First-principles data

Crystal	Space group	System	Theory	Remark	Result
monoclinic hafnium dioxide	-	Pb-for-Hf substitution (Pb_Hf), charge 0	r2SCAN meta-GGA	such values missed their lab check	initial-state O 1s binding-energy shift from the perfect crystal (one atom 3.6 Å from the defect's centre) -0.02 eV
alpha-Al2O3	R-3c	Sb on Al's site, charge +2	r2SCAN meta-GGA	such values missed their lab check	initial-state O 1s binding-energy shift from the perfect crystal (mean over 3 atoms 1.9 Å from the defect's centre) 2.14 eV; initial-state O 1s binding-energy shift from the perfect crystal (mean over 3 atoms 2.0 Å from the defect's centre) 1.93 eV; initial-state O 1s binding-energy shift from the perfect crystal (mean over 3 atoms 3.2 Å from the defect's centre) 0.85 eV